Relaxed structures from a DFT study of Li on Ga's site next to P on N's site in GaN (P63mc)

They can include metastable forms and reference structures, such as a clean host or a free molecule. Learned potentials proposed many of the starting structures, and made any amorphous part.

A periodic cell (Ga149LiN149P, charge -1, net moment 1 μB), relaxed in HSE06:
300
Lattice="15.9242 0 0 -7.9621 13.7908 0 0 0 15.534" pbc="T T T"
Ga 7.962 4.598 -0.001
Ga 6.371 7.354 -0.001
Ga 9.553 7.354 -0.001
P -0.001 1.839 1.715
N 3.272 1.839 1.953
N 6.395 1.845 1.951
N 9.528 1.845 1.951
N 12.652 1.839 1.953
N 4.784 4.601 1.955
N 7.962 4.601 1.954
N 11.14 4.601 1.955
N -1.636 4.672 1.953
N 1.636 4.672 1.953
N -3.203 7.374 1.951
N 0 7.369 1.953
N 3.203 7.374 1.951
N 6.373 7.353 1.954
N 9.551 7.353 1.954
N -4.77 10.088 1.951
N -1.593 10.113 1.953
N 1.592 10.113 1.953
N 4.769 10.088 1.951
N 7.962 10.106 1.955
N -6.327 12.796 1.953
N 6.326 12.796 1.953
N -3.173 12.864 1.953
N 0 12.871 1.953
N 3.172 12.864 1.953
Ga 1.773 0.815 2.606
Ga 14.151 0.815 2.607
Ga 4.828 0.915 2.587
Ga 7.962 0.918 2.59
Ga 11.096 0.915 2.587
Ga 3.185 3.678 2.581
Ga 6.372 3.68 2.585
Ga 9.552 3.68 2.585
Ga 12.738 3.678 2.581
Ga 0 3.886 2.607
Ga 4.78 6.437 2.585
Ga 7.962 6.436 2.588
Ga 11.143 6.437 2.585
Ga -1.614 6.482 2.587
Ga 1.613 6.482 2.587
Ga -3.184 9.195 2.59
Ga 0 9.201 2.586
Ga 3.183 9.195 2.59
Ga 6.37 9.19 2.585
Ga 9.553 9.19 2.585
Ga -4.748 11.91 2.587
Ga -1.587 11.948 2.586
Ga 1.586 11.948 2.586
Ga 4.747 11.91 2.587
Ga 7.962 11.951 2.581
N 4.789 0.916 4.546
N 7.962 0.917 4.546
N 11.134 0.916 4.546
N 3.186 3.678 4.542
N 6.371 3.677 4.542
N 9.552 3.677 4.542
N 12.738 3.678 4.542
N -1.596 6.448 4.546
N 1.595 6.448 4.546
N 4.778 6.437 4.542
N 7.962 6.436 4.543
N 11.146 6.437 4.542
N -3.183 9.195 4.546
N 0 9.198 4.542
N 3.182 9.195 4.546
N 6.368 9.192 4.542
N 9.555 9.192 4.542
N -4.769 11.943 4.546
N 4.768 11.943 4.546
N -1.589 11.95 4.542
N 1.589 11.95 4.542
N 7.962 11.951 4.542
N 1.618 0.904 4.552
N 14.305 0.904 4.552
N 0 3.708 4.553
Ga 0 1.839 5.128
Ga 3.2 1.842 5.183
Ga 6.374 1.84 5.181
Ga 9.549 1.84 5.182
Ga 12.724 1.842 5.183
Ga -1.604 4.608 5.183
Ga 1.603 4.608 5.183
Ga 4.779 4.598 5.174
Ga 7.962 4.598 5.178
Ga 11.144 4.598 5.174
Ga -3.189 7.359 5.182
Ga 0 7.36 5.179
Ga 3.188 7.359 5.181
Ga 6.37 7.355 5.178
Ga 9.554 7.355 5.178
Ga -4.776 10.108 5.181
Ga -1.592 10.114 5.18
Ga 1.591 10.114 5.18
Ga 4.775 10.108 5.181
Ga 7.962 10.111 5.174
Ga -6.366 12.856 5.183
Ga -3.181 12.869 5.179
Ga 0 12.87 5.18
Ga 3.18 12.869 5.179
Ga 6.365 12.856 5.183
N 0 1.839 7.097
N 3.188 1.84 7.132
N 6.371 1.84 7.133
N 9.552 1.84 7.133
N 12.735 1.84 7.133
N -1.595 4.6 7.133
N 1.595 4.6 7.133
N 4.78 4.598 7.127
N 7.962 4.598 7.131
N 11.144 4.598 7.127
N -3.187 7.356 7.133
N 0 7.357 7.131
N 3.187 7.356 7.133
N 6.37 7.355 7.131
N 9.554 7.355 7.131
N -4.778 10.111 7.133
N -1.593 10.113 7.133
N 1.592 10.113 7.133
N 4.777 10.111 7.133
N 7.962 10.11 7.127
N -6.369 12.868 7.132
N -3.183 12.87 7.131
N 0 12.871 7.133
N 3.182 12.87 7.131
N 6.368 12.868 7.133
Ga 1.587 0.922 7.758
Ga 4.779 0.918 7.767
Ga 7.962 0.919 7.77
Ga 11.144 0.918 7.768
Ga 14.337 0.922 7.758
Ga 0 3.672 7.758
Ga 3.188 3.679 7.765
Ga 6.37 3.679 7.768
Ga 9.554 3.679 7.768
Ga 12.736 3.679 7.765
Ga -1.593 6.438 7.768
Ga 1.592 6.438 7.767
Ga 4.778 6.435 7.768
Ga 7.962 6.436 7.768
Ga 11.146 6.435 7.768
Ga -3.185 9.194 7.77
Ga 0 9.194 7.77
Ga 3.184 9.194 7.77
Ga 6.37 9.193 7.768
Ga 9.553 9.193 7.768
Ga 7.962 11.948 7.765
Ga -4.775 11.951 7.767
Ga -1.592 11.952 7.77
Ga 1.592 11.952 7.77
Ga 4.775 11.951 7.767
N 1.589 0.921 9.712
N 4.78 0.918 9.715
N 7.962 0.919 9.72
N 11.144 0.918 9.715
N 14.335 0.921 9.712
N 0 3.674 9.712
N 3.188 3.68 9.711
N 6.37 3.678 9.719
N 9.554 3.678 9.719
N 12.736 3.68 9.711
N -1.593 6.439 9.715
N 1.592 6.439 9.715
N 4.778 6.436 9.719
N 7.962 6.436 9.72
N 11.146 6.436 9.719
N -3.185 9.194 9.72
N 0 9.194 9.721
N 3.184 9.194 9.72
N 6.37 9.193 9.719
N 9.554 9.193 9.719
N 7.962 11.948 9.711
N -4.775 11.95 9.715
N -1.592 11.952 9.721
N 1.592 11.952 9.721
N 4.774 11.95 9.715
Ga 3.185 1.84 10.348
Ga 12.738 1.84 10.348
Ga -1.594 4.597 10.348
Ga 1.594 4.597 10.348
Ga -6.371 12.87 10.348
Ga 6.37 12.87 10.348
Ga 0 1.839 10.378
Ga 6.369 1.839 10.358
Ga 9.555 1.839 10.358
Ga 4.776 4.596 10.359
Ga 7.962 4.597 10.358
Ga 11.148 4.596 10.359
Ga -3.185 7.354 10.358
Ga 0 7.354 10.359
Ga 3.184 7.354 10.358
Ga 6.369 7.355 10.358
Ga 9.554 7.355 10.358
Ga -4.778 10.114 10.358
Ga -1.593 10.113 10.359
Ga 1.592 10.113 10.359
Ga 4.777 10.114 10.358
Ga 7.962 10.114 10.359
Ga -3.186 12.872 10.359
Ga 0 12.871 10.359
Ga 3.186 12.872 10.359
N 0 1.839 12.332
N 3.199 1.845 12.288
N 6.372 1.84 12.306
N 9.551 1.84 12.306
N 12.725 1.845 12.288
N -1.605 4.606 12.288
N 1.605 4.606 12.288
N 4.779 4.598 12.309
N 7.962 4.598 12.309
N 11.145 4.598 12.309
N -3.188 7.357 12.306
N 0 7.355 12.308
N 3.187 7.357 12.306
N 6.37 7.355 12.309
N 9.554 7.355 12.309
N -4.777 10.11 12.306
N -1.592 10.113 12.309
N 1.592 10.113 12.309
N 4.777 10.11 12.306
N 7.962 10.111 12.309
N -6.369 12.856 12.288
N -3.185 12.871 12.308
N 0 12.871 12.309
N 3.185 12.871 12.308
N 6.368 12.856 12.288
Ga 1.62 0.903 12.949
Ga 7.962 0.92 12.945
Ga 14.304 0.903 12.949
Ga 0 3.71 12.949
Ga 3.181 3.675 12.948
Ga 6.369 3.677 12.947
Ga 9.555 3.677 12.947
Ga 12.743 3.675 12.948
Ga 4.776 6.435 12.947
Ga 7.962 6.436 12.945
Ga 11.147 6.435 12.947
Ga -3.186 9.193 12.945
Ga 0 9.192 12.947
Ga 3.185 9.193 12.945
Ga 6.37 9.195 12.947
Ga 9.554 9.195 12.946
Ga -1.594 11.953 12.947
Ga 1.594 11.953 12.947
Ga 7.962 11.957 12.948
Ga 4.777 0.922 12.95
Ga 11.147 0.922 12.95
Ga -1.595 6.434 12.95
Ga 1.594 6.434 12.95
Ga -4.78 11.951 12.95
Ga 4.779 11.951 12.95
N 1.693 0.861 14.85
N 4.804 0.92 14.896
N 7.962 0.918 14.894
N 11.12 0.92 14.897
N 14.231 0.861 14.851
Li 0 1.839 14.879
N 3.188 3.679 14.899
N 6.372 3.681 14.899
N 9.552 3.681 14.899
N 12.736 3.679 14.899
N 0 3.794 14.851
N 4.781 6.436 14.899
N 7.962 6.436 14.897
N 11.143 6.436 14.899
N -1.607 6.458 14.897
N 1.606 6.458 14.897
N -3.184 9.194 14.894
N 0 9.197 14.898
N 3.184 9.194 14.894
N 6.371 9.19 14.899
N 9.553 9.19 14.899
N -4.765 11.928 14.896
N 4.764 11.928 14.897
N 7.962 11.948 14.899
N -1.59 11.95 14.898
N 1.589 11.95 14.898
Ga 3.17 1.824 15.52
Ga 6.375 1.839 15.53
Ga 9.549 1.839 15.53
Ga 12.753 1.824 15.52
Ga -1.573 4.592 15.52
Ga 1.572 4.592 15.52
Ga 4.771 4.594 15.532
Ga 11.152 4.594 15.532
Ga -3.188 7.359 15.53
Ga 0 7.351 15.525
Ga 3.188 7.359 15.53
Ga -4.775 10.108 15.53
Ga -1.594 10.113 15.529
Ga 1.593 10.113 15.529
Ga 4.775 10.108 15.53
Ga 7.962 10.12 15.532
Ga -6.364 12.891 15.52
Ga -3.189 12.873 15.525
Ga 0 12.872 15.529
Ga 3.188 12.873 15.525
Ga 6.364 12.891 15.52

A periodic cell (Ga149LiN149P, charge -2), relaxed in HSE06:
300
Lattice="15.9242 0 0 -7.9621 13.7908 0 0 0 15.534" pbc="T T T"
Ga 9.552 1.839 -0.002
Ga 4.764 4.589 -0.001
Ga 7.962 4.598 0
Ga 11.16 4.589 -0.001
Ga 6.37 7.355 0
Ga 9.554 7.355 0
Ga 7.962 10.128 -0.001
P 0 1.839 1.687
N 3.262 1.834 1.956
N 6.393 1.844 1.954
N 9.53 1.844 1.954
N 12.662 1.834 1.956
N 4.781 4.599 1.956
N 7.962 4.6 1.955
N 11.142 4.599 1.956
N -1.627 4.666 1.956
N 1.627 4.666 1.956
N -3.201 7.373 1.954
N 0 7.37 1.954
N 3.201 7.373 1.954
N 6.373 7.353 1.955
N 9.551 7.353 1.955
N -4.77 10.09 1.954
N -1.592 10.113 1.954
N 1.592 10.113 1.954
N 4.769 10.09 1.954
N 7.962 10.108 1.956
N -6.327 12.807 1.956
N 6.327 12.807 1.956
N -3.172 12.864 1.954
N 0 12.871 1.954
N 3.172 12.864 1.954
Ga 1.716 0.848 2.631
Ga 14.208 0.848 2.631
Ga 4.814 0.917 2.584
Ga 7.962 0.918 2.59
Ga 11.109 0.917 2.584
Ga 3.173 3.671 2.576
Ga 6.369 3.679 2.584
Ga 9.555 3.679 2.584
Ga 12.75 3.671 2.576
Ga 0 3.82 2.631
Ga 4.778 6.435 2.584
Ga 7.962 6.436 2.587
Ga 11.146 6.435 2.584
Ga -1.609 6.469 2.584
Ga 1.609 6.469 2.584
Ga -3.184 9.194 2.59
Ga 0 9.198 2.585
Ga 3.184 9.194 2.59
Ga 6.371 9.194 2.584
Ga 9.553 9.194 2.584
Ga -4.756 11.921 2.584
Ga -1.589 11.95 2.585
Ga 1.588 11.95 2.585
Ga 4.756 11.921 2.584
Ga 7.962 11.965 2.576
N 4.792 0.916 4.546
N 7.962 0.916 4.546
N 11.131 0.916 4.546
N 3.186 3.678 4.543
N 6.372 3.678 4.542
N 9.552 3.678 4.542
N 12.738 3.678 4.543
N 4.778 6.438 4.542
N 7.962 6.436 4.544
N 11.145 6.438 4.542
N -1.597 6.451 4.546
N 1.597 6.451 4.546
N -3.182 9.195 4.546
N 0 9.198 4.543
N 3.182 9.195 4.546
N 6.368 9.191 4.542
N 9.556 9.191 4.542
N -4.767 11.941 4.546
N -1.589 11.95 4.543
N 1.588 11.95 4.543
N 4.766 11.941 4.546
N 7.962 11.95 4.543
N 1.631 0.897 4.589
N 14.293 0.897 4.589
N 0 3.722 4.589
Ga 0 1.839 5.113
Ga 3.201 1.841 5.187
Ga 6.374 1.839 5.179
Ga 9.55 1.839 5.179
Ga 12.722 1.841 5.187
Ga -1.603 4.61 5.187
Ga 1.602 4.61 5.187
Ga 4.777 4.597 5.17
Ga 7.962 4.597 5.177
Ga 11.147 4.597 5.17
Ga -3.188 7.359 5.179
Ga 0 7.359 5.176
Ga 3.187 7.359 5.179
Ga 6.37 7.355 5.177
Ga 9.554 7.355 5.177
Ga -4.776 10.109 5.179
Ga -1.592 10.114 5.179
Ga 1.591 10.114 5.179
Ga 4.775 10.109 5.179
Ga 7.962 10.113 5.17
Ga -6.364 12.856 5.187
Ga -3.182 12.869 5.176
Ga 0 12.87 5.179
Ga 3.181 12.869 5.176
Ga 6.363 12.856 5.187
N 0 1.839 7.097
N 3.195 1.842 7.137
N 6.373 1.84 7.132
N 9.55 1.84 7.132
N 12.729 1.842 7.137
N -1.601 4.604 7.137
N 1.6 4.604 7.137
N 4.783 4.6 7.125
N 7.962 4.598 7.132
N 11.141 4.6 7.125
N -3.189 7.357 7.132
N 0 7.359 7.13
N 3.188 7.357 7.132
N 6.37 7.354 7.132
N 9.553 7.354 7.132
N -4.777 10.109 7.132
N -1.592 10.113 7.134
N 1.592 10.113 7.134
N 4.777 10.109 7.132
N 7.962 10.106 7.125
N -6.367 12.861 7.137
N -3.182 12.869 7.13
N 0 12.871 7.134
N 3.181 12.869 7.13
N 6.367 12.861 7.137
Ga 1.587 0.922 7.748
Ga 14.337 0.922 7.748
Ga 0 3.672 7.747
Ga 4.781 0.917 7.767
Ga 7.962 0.92 7.771
Ga 11.143 0.917 7.767
Ga 3.191 3.681 7.763
Ga 6.37 3.679 7.768
Ga 9.554 3.679 7.768
Ga 12.733 3.681 7.763
Ga -1.593 6.44 7.767
Ga 1.593 6.44 7.767
Ga 4.778 6.435 7.768
Ga 7.962 6.436 7.769
Ga 11.146 6.435 7.768
Ga -3.185 9.194 7.771
Ga 0 9.194 7.771
Ga 3.185 9.193 7.771
Ga 6.37 9.193 7.768
Ga 9.553 9.193 7.768
Ga -4.774 11.949 7.767
Ga 4.773 11.949 7.767
Ga 7.962 11.945 7.763
Ga -1.593 11.952 7.771
Ga 1.592 11.952 7.771
N 1.593 0.919 9.7
N 4.784 0.915 9.713
N 7.962 0.919 9.721
N 11.14 0.915 9.713
N 14.331 0.919 9.7
N 0 3.678 9.7
N 3.193 3.682 9.705
N 6.37 3.678 9.72
N 9.553 3.678 9.72
N 12.731 3.682 9.705
N -1.593 6.444 9.713
N 1.592 6.444 9.713
N 4.778 6.436 9.72
N 7.962 6.436 9.721
N 11.146 6.436 9.72
N -3.185 9.194 9.721
N 0 9.195 9.722
N 3.184 9.194 9.721
N 6.37 9.193 9.72
N 9.554 9.193 9.72
N -4.771 11.948 9.713
N 4.77 11.948 9.713
N 7.962 11.943 9.705
N -1.592 11.951 9.722
N 1.591 11.951 9.722
Ga 3.187 1.841 10.339
Ga 12.737 1.841 10.339
Ga -1.596 4.597 10.339
Ga 1.596 4.597 10.339
Ga -6.371 12.868 10.339
Ga 6.371 12.868 10.339
Ga 0 1.839 10.358
Ga 6.368 1.838 10.361
Ga 9.556 1.838 10.361
Ga 4.775 4.596 10.361
Ga 7.962 4.596 10.36
Ga 11.148 4.596 10.361
Ga -3.184 7.354 10.361
Ga 0 7.353 10.361
Ga 3.183 7.354 10.361
Ga 6.369 7.355 10.36
Ga 9.555 7.355 10.36
Ga -4.778 10.115 10.361
Ga -1.593 10.113 10.361
Ga 1.592 10.113 10.361
Ga 4.777 10.115 10.361
Ga 7.962 10.115 10.361
Ga -3.187 12.872 10.362
Ga 0 12.871 10.361
Ga 3.186 12.872 10.362
N 0 1.839 12.296
N 6.372 1.84 12.308
N 9.552 1.84 12.308
N 3.204 1.85 12.27
N 12.72 1.85 12.27
N -1.613 4.608 12.27
N 1.612 4.608 12.27
N 4.781 4.599 12.31
N 7.962 4.597 12.31
N 11.143 4.599 12.31
N -3.187 7.357 12.308
N 0 7.354 12.309
N 3.187 7.357 12.308
N 6.37 7.355 12.31
N 9.554 7.355 12.31
N -4.777 10.11 12.308
N -1.592 10.113 12.31
N 1.592 10.113 12.31
N 4.776 10.11 12.308
N 7.962 10.109 12.31
N -6.37 12.848 12.27
N 6.37 12.849 12.27
N -3.186 12.872 12.309
N 0 12.871 12.31
N 3.186 12.872 12.309
Ga 1.617 0.905 12.928
Ga 7.962 0.921 12.948
Ga 14.307 0.905 12.928
Ga 0 3.706 12.928
Ga 3.176 3.673 12.946
Ga 6.367 3.677 12.949
Ga 9.556 3.677 12.949
Ga 12.748 3.673 12.946
Ga 4.775 6.434 12.949
Ga 7.962 6.436 12.947
Ga 11.148 6.434 12.949
Ga -3.187 9.193 12.948
Ga 0 9.189 12.95
Ga 3.186 9.193 12.948
Ga 6.37 9.196 12.949
Ga 9.554 9.196 12.949
Ga -1.596 11.954 12.95
Ga 1.596 11.954 12.95
Ga 7.962 11.962 12.946
Ga 4.769 0.925 12.954
Ga 11.155 0.925 12.954
Ga -1.593 6.426 12.954
Ga 1.593 6.426 12.954
Ga -4.787 11.956 12.954
Ga 4.786 11.956 12.954
N 1.724 0.843 14.794
N 14.2 0.843 14.794
N 0 3.83 14.794
N 4.806 0.922 14.899
N 7.962 0.919 14.897
N 11.118 0.922 14.899
N 3.186 3.678 14.897
N 6.372 3.681 14.901
N 9.552 3.681 14.901
N 12.738 3.678 14.897
N 4.782 6.436 14.901
N 7.962 6.436 14.899
N 11.142 6.436 14.901
N -1.61 6.459 14.899
N 1.609 6.459 14.899
N -3.185 9.194 14.897
N 0 9.197 14.9
N 3.185 9.194 14.897
N 6.372 9.19 14.901
N 9.552 9.19 14.901
N -4.766 11.925 14.899
N 4.765 11.925 14.899
N -1.59 11.95 14.9
N 1.59 11.95 14.9
N 7.962 11.951 14.897
Li 0 1.839 14.996
Ga 3.15 1.817 15.52
Ga 6.372 1.839 15.532
Ga 12.774 1.817 15.52
Ga -1.556 4.578 15.52
Ga 1.556 4.578 15.52
Ga 0 7.345 15.525
Ga -3.186 7.357 15.532
Ga 3.186 7.357 15.532
Ga -4.776 10.111 15.532
Ga -1.594 10.112 15.53
Ga 1.594 10.112 15.53
Ga 4.776 10.111 15.532
Ga -6.368 12.912 15.52
Ga -3.194 12.876 15.525
Ga 0 12.873 15.53
Ga 3.193 12.876 15.525
Ga 6.368 12.912 15.52

A periodic cell (Ga149LiN149P, charge -1, net moment 1 μB), relaxed in DD-r2SCAN (18.4% exact exchange):
300
Lattice="15.8551 0 0 -7.9275 13.7309 0 0 0 15.4707" pbc="T T T"
P -0.001 1.831 1.719
N 3.258 1.831 1.943
N 6.367 1.837 1.942
N 9.486 1.837 1.942
N 12.595 1.831 1.943
N 4.763 4.581 1.945
N 7.927 4.581 1.944
N 11.091 4.581 1.945
N -1.63 4.653 1.943
N 1.629 4.653 1.943
N -3.19 7.342 1.942
N -0.001 7.337 1.944
N 3.189 7.342 1.942
N 6.345 7.321 1.944
N 9.509 7.321 1.944
N -4.75 10.044 1.942
N 4.748 10.044 1.942
N -1.586 10.069 1.943
N 1.585 10.069 1.943
N 7.927 10.061 1.945
N -6.299 12.739 1.943
N 6.298 12.739 1.943
N -3.159 12.808 1.944
N -0.001 12.816 1.943
N 3.158 12.808 1.944
Ga 1.768 0.81 2.595
Ga 14.086 0.81 2.595
Ga 4.808 0.911 2.576
Ga 7.927 0.914 2.579
Ga 11.046 0.911 2.576
Ga 3.172 3.662 2.569
Ga 6.344 3.664 2.574
Ga 9.51 3.664 2.574
Ga 12.682 3.662 2.569
Ga -0.001 3.873 2.595
Ga 4.759 6.409 2.574
Ga 7.927 6.408 2.576
Ga 11.094 6.409 2.574
Ga -1.608 6.455 2.575
Ga 1.607 6.455 2.575
Ga -3.17 9.155 2.579
Ga -0.001 9.161 2.574
Ga 3.169 9.155 2.579
Ga 6.342 9.15 2.574
Ga 9.512 9.15 2.574
Ga -4.727 11.858 2.576
Ga -1.58 11.897 2.574
Ga 1.578 11.897 2.574
Ga 4.726 11.858 2.575
Ga 7.927 11.899 2.569
N 1.611 0.9 4.532
N 4.768 0.912 4.526
N 7.927 0.913 4.526
N 11.086 0.912 4.526
N 14.243 0.9 4.532
N -0.001 3.692 4.532
N 3.171 3.662 4.522
N 6.343 3.661 4.522
N 9.51 3.661 4.522
N 12.682 3.662 4.522
N -1.589 6.42 4.526
N 1.588 6.42 4.526
N 4.757 6.41 4.522
N 7.927 6.408 4.523
N 11.097 6.41 4.522
N -3.169 9.155 4.526
N -0.001 9.158 4.522
N 3.168 9.155 4.526
N 6.34 9.153 4.522
N 9.514 9.153 4.522
N -4.748 11.891 4.526
N -1.583 11.898 4.522
N 1.581 11.898 4.522
N 4.747 11.891 4.526
N 7.927 11.899 4.522
Ga -0.001 1.831 5.107
Ga 3.186 1.835 5.161
Ga 6.346 1.832 5.159
Ga 9.507 1.832 5.159
Ga 12.668 1.835 5.161
Ga -1.597 4.589 5.161
Ga 1.596 4.589 5.161
Ga 4.758 4.578 5.151
Ga 7.927 4.578 5.156
Ga 11.096 4.578 5.151
Ga -3.175 7.327 5.159
Ga -0.001 7.329 5.157
Ga 3.174 7.327 5.159
Ga 6.342 7.323 5.156
Ga 9.512 7.323 5.156
Ga -4.756 10.065 5.159
Ga -1.585 10.07 5.158
Ga 1.584 10.07 5.158
Ga 4.754 10.065 5.159
Ga 7.927 10.067 5.151
Ga -6.338 12.8 5.161
Ga -3.167 12.813 5.157
Ga -0.001 12.814 5.158
Ga 3.166 12.813 5.157
Ga 6.337 12.8 5.161
N -0.001 1.831 7.067
N 3.174 1.832 7.102
N 6.343 1.832 7.103
N 9.51 1.832 7.103
N 12.68 1.832 7.102
N -1.589 4.58 7.102
N 1.587 4.58 7.102
N 4.759 4.579 7.097
N 7.927 4.578 7.101
N 11.095 4.579 7.097
N -3.174 7.324 7.103
N -0.001 7.326 7.1
N 3.172 7.324 7.103
N 6.342 7.323 7.101
N 9.512 7.323 7.101
N -4.757 10.067 7.103
N -1.586 10.07 7.102
N 1.585 10.07 7.102
N 4.756 10.067 7.103
N 7.927 10.066 7.097
N -6.342 12.812 7.102
N -3.17 12.814 7.1
N -0.001 12.815 7.102
N 3.168 12.814 7.1
N 6.34 12.812 7.102
Ga 1.58 0.918 7.726
Ga 4.758 0.914 7.735
Ga 7.927 0.915 7.737
Ga 11.096 0.914 7.735
Ga 14.274 0.918 7.726
Ga -0.001 3.656 7.726
Ga 3.174 3.664 7.732
Ga 6.342 3.663 7.736
Ga 9.512 3.663 7.736
Ga 12.68 3.664 7.732
Ga -1.586 6.41 7.735
Ga 1.585 6.41 7.735
Ga 4.757 6.407 7.736
Ga 7.927 6.408 7.735
Ga 11.097 6.407 7.736
Ga -3.172 9.154 7.738
Ga -0.001 9.155 7.738
Ga 3.17 9.154 7.738
Ga 6.342 9.153 7.736
Ga 9.511 9.153 7.736
Ga -4.755 11.899 7.735
Ga -1.586 11.9 7.738
Ga 1.584 11.9 7.738
Ga 4.753 11.899 7.735
Ga 7.927 11.896 7.732
N 1.581 0.917 9.671
N 4.759 0.914 9.674
N 7.927 0.915 9.679
N 11.095 0.914 9.674
N 14.272 0.917 9.671
N -0.001 3.658 9.671
N 3.174 3.664 9.669
N 6.342 3.662 9.678
N 9.512 3.662 9.678
N 12.68 3.664 9.669
N -1.586 6.411 9.674
N 1.585 6.411 9.674
N 4.757 6.408 9.678
N 7.927 6.408 9.679
N 11.097 6.408 9.678
N -3.171 9.154 9.679
N -0.001 9.154 9.68
N 3.17 9.154 9.679
N 6.342 9.153 9.678
N 9.512 9.153 9.678
N -4.754 11.899 9.674
N -1.586 11.9 9.68
N 1.584 11.9 9.68
N 4.753 11.899 9.674
N 7.927 11.896 9.669
Ga -0.001 1.831 10.335
Ga 3.171 1.832 10.305
Ga 6.341 1.831 10.314
Ga 9.513 1.831 10.314
Ga 12.682 1.832 10.305
Ga -1.588 4.577 10.305
Ga 1.587 4.577 10.305
Ga 4.755 4.576 10.316
Ga 7.927 4.577 10.315
Ga 11.099 4.576 10.316
Ga -3.171 7.322 10.314
Ga -0.001 7.322 10.316
Ga 3.17 7.322 10.314
Ga 6.341 7.323 10.315
Ga 9.513 7.323 10.315
Ga -4.758 10.07 10.314
Ga -1.586 10.069 10.315
Ga 1.585 10.069 10.315
Ga 4.756 10.07 10.314
Ga 7.927 10.071 10.316
Ga -6.344 12.814 10.305
Ga -3.173 12.816 10.316
Ga -0.001 12.816 10.315
Ga 3.171 12.816 10.316
Ga 6.342 12.814 10.305
N 3.184 1.837 12.236
N 12.669 1.837 12.236
N -1.599 4.586 12.236
N 1.597 4.586 12.236
N -6.341 12.8 12.236
N 6.34 12.8 12.236
N -0.001 1.831 12.28
N 6.344 1.832 12.254
N 9.509 1.832 12.254
N 4.758 4.578 12.257
N 7.927 4.578 12.257
N 11.096 4.578 12.257
N -3.174 7.325 12.254
N -0.001 7.323 12.256
N 3.173 7.325 12.254
N 6.342 7.323 12.257
N 9.512 7.323 12.257
N -4.757 10.066 12.254
N -1.586 10.07 12.257
N 1.584 10.07 12.257
N 4.756 10.066 12.254
N 7.927 10.067 12.257
N -3.172 12.816 12.256
N -0.001 12.815 12.257
N 3.17 12.816 12.256
Ga 1.612 0.899 12.895
Ga 4.756 0.918 12.896
Ga 7.927 0.916 12.891
Ga 11.098 0.918 12.896
Ga 14.241 0.899 12.895
Ga -0.001 3.694 12.895
Ga 3.166 3.659 12.894
Ga 6.34 3.662 12.893
Ga 9.513 3.662 12.893
Ga 12.688 3.659 12.894
Ga -1.588 6.406 12.896
Ga 1.587 6.406 12.896
Ga 4.755 6.407 12.893
Ga 7.927 6.408 12.892
Ga 11.098 6.407 12.893
Ga -3.172 9.154 12.891
Ga -0.001 9.152 12.893
Ga 3.171 9.154 12.891
Ga 6.342 9.155 12.893
Ga 9.512 9.155 12.893
Ga -4.76 11.899 12.896
Ga -1.588 11.901 12.893
Ga 1.586 11.901 12.893
Ga 4.758 11.899 12.896
Ga 7.927 11.905 12.894
N 1.687 0.856 14.788
N 4.783 0.916 14.834
N 7.927 0.915 14.832
N 11.071 0.916 14.834
N 14.166 0.856 14.788
Li -0.001 1.831 14.818
N 3.174 3.664 14.837
N 6.344 3.665 14.836
N 9.51 3.665 14.836
N 12.679 3.664 14.837
N -0.001 3.78 14.788
N -1.6 6.431 14.834
N 1.599 6.431 14.834
N 4.76 6.409 14.836
N 7.927 6.408 14.835
N 11.094 6.409 14.836
N 6.343 9.15 14.836
N 9.511 9.15 14.836
N -3.171 9.154 14.832
N -0.001 9.157 14.836
N 3.17 9.154 14.832
N -4.744 11.876 14.834
N -1.583 11.899 14.836
N 1.582 11.899 14.836
N 4.743 11.876 14.834
N 7.927 11.896 14.837
Ga 3.157 1.816 15.455
Ga 6.347 1.832 15.466
Ga 9.507 1.832 15.466
Ga 12.697 1.816 15.455
Ga -1.567 4.573 15.455
Ga 1.566 4.573 15.455
Ga 4.751 4.574 15.468
Ga 7.927 4.579 15.469
Ga 11.103 4.574 15.468
Ga -3.175 7.328 15.466
Ga -0.001 7.319 15.461
Ga 3.174 7.328 15.466
Ga 6.343 7.322 15.469
Ga 9.511 7.322 15.469
Ga -4.755 10.064 15.466
Ga -1.587 10.069 15.465
Ga 1.586 10.069 15.465
Ga 4.754 10.064 15.466
Ga 7.927 10.076 15.468
Ga -6.337 12.834 15.455
Ga -3.176 12.818 15.461
Ga -0.001 12.817 15.465
Ga 3.174 12.818 15.461
Ga 6.336 12.834 15.455
